{"formula": "monoclinic TiCO3", "sg": "C2/m, #12", "xc": "r²SCAN+U+rVV10", "volume [Å³/atom]": 13.8}